Computed values

CuIn₂BiSe₂ in I-4m2 by r2SCAN -> ΔE_f -0.32 eV/atom
Y₃TaS₇ in Cmcm by r2SCAN+D3(BJ) (remark: doubtful: it includes the strain energy of another functional's geometry) -> ΔE_f -1.99 eV/atom
sinoite (Si₂N₂O) by LDA -> ΔE_f -1.91 eV/atom [experimental value: formation enthalpy = -925 kJ/mol (sinoite, 298.15 K)]
Cu₂AlBSe₄ in I-4 by HSE06 (remark: doubtful: it includes the strain energy of another functional's geometry) -> ΔE_f -0.52 eV/atom
ScAgS₂ in P-42₁m by TM -> ΔE_f -1.26 eV/atom
Pd₂CuSn₄ in R-3m by N12 -> ΔE_f -0.35 eV/atom
Cs2POF5 in I4mm by r2SCAN (remark: doubtful: two programs disagree under PBEsol) -> ΔE_f -2.86 eV/atom
HfNbGe₂ in R-3m by TPSS -> ΔE_f -0.38 eV/atom
Hg₄Si₃GeTe₄ in P3m1 by rVV10 -> ΔE_f 0.12 eV/atom
chalcopyrite AgGaS2 in I-42d by SevenNet-l3i5 (machine-learned potential) -> ΔE_f -0.52 eV/atom [experimental value: formation enthalpy = -302.8 kJ/mol (298 K, EMF)]
Ta₂C in P-31m by PBEsol -> ΔE_f -0.62 eV/atom [experimental value: Ta2C (P-3m1): formation enthalpy = -51 kcal/mol (298 K)]
BaSr4N2S2 in C2/m by MACE-MPA-0 (machine-learned potential) -> ΔE_f -1.16 eV/atom
TiCoNiAl₃ in I4/mmm by LDA (remark: doubtful: it includes the strain energy of another functional's geometry) -> ΔE_f -0.58 eV/atom
TaAu2Al in P63/mmc by HSE06 -> ΔE_f -0.01 eV/atom
tetragonal SrSnO3 in I4/mcm by LDA -> ΔE_f -2.64 eV/atom
InAlO₃ in R3m by LDA (remark: doubtful: it includes the strain energy of another functional's geometry) -> ΔE_f -2.60 eV/atom
WNi₂ in Cmcm by mBEEF -> ΔE_f -0.06 eV/atom
ordered Mg₀.₂Zn₀.₈Te in I-4m2 by MACE-MPA-0 (machine-learned potential) -> ΔE_f -0.57 eV/atom
CaMg₃H₄N₄ in P2 by r2SCAN -> ΔE_f -0.71 eV/atom
Zr₂Si in P6₃/mmc by PET-OMat-S (machine-learned potential) -> ΔE_f -0.58 eV/atom [experimental value: Zr2Si (I4/mcm): formation enthalpy = -49.8 kcal/mol (298 K)]
WPt in Pmma by LDA -> ΔE_f -0.28 eV/atom
KBrF₂ in P6₃/mmc by PBEsol -> ΔE_f -1.83 eV/atom
LaY₃GePTe₂ in Pm by PET-OMat-S (machine-learned potential) -> ΔE_f -1.43 eV/atom
Ti₂Mo₂Se₅Te₃ in P3m1 by rVV10 -> ΔE_f -0.59 eV/atom